First-principles data

PBEsol gives the tetragonal TiMn2Ga5(100) surface (#139) (film thickness 3.8 Å) a work function φ of 4.49 eV.